Computed values

With ωB97M-V/SMD//B3LYP-D4 with 12 explicit outer waters, we obtain for the aqueous equilibrium [ReO3(OH)(H2O)] ⇌ [ReO4]⁻ + H2O + H⁺ (remark: this method missed its lab check; the method's mean absolute error on like measurements is 1.6 log units; a species may have a lower form) a −log₁₀ Ka (T = 25 °C) of -6.0 and a standard Gibbs free energy of reaction at 25 °C of -34.3 kJ mol⁻¹. With B2GP-PLYP-D3(BJ)//ωB97X-D3(BJ), we obtain for the gas-phase ion-pair formation e⁻ + Zn(MeCp)2 → Zn(MeCp)⁺ + MeCp⁻ + e⁻ (remark: not checked against measurements) a thermodynamic threshold (T = 0 K) of 8.31 eV. Calculations on a single vacancy at the (311) surface of face-centered cubic iridium (surface reconstruction not considered) with RPBE (remark: the same calculation in r2SCAN missed its lab check on pure metals' adatoms) yield a diffusion barrier Em along [0-11] of 1.77 eV, an E_f + Em for diffusion parallel to [0-11] of 2.30 eV, a migration barrier across [0-11] of 1.86 eV and an Ea (E_f + Em) for diffusion across [0-11] of 2.39 eV. With HSE06 on r2SCAN geometries, we obtain for an O atom (bonded to 1 In, 1 Ga and 2 Zn; 2.70 Å from the defect) at interstitial H (charge -1; as a hydroxyl; nearest metals Ga at 2.7 Å, In at 2.8 Å, In at 2.8 Å, Zn at 2.9 Å and In at 2.9 Å) in amorphous-phase InGaZnO₄ (remark: such values missed their lab check; a learned potential made the glass; it may ionize in a larger cell; metals trap two of the electrons, and in HSE06 such forms are almost never as stable as charge +1) a C_Q(¹⁷O) of -3.34 MHz.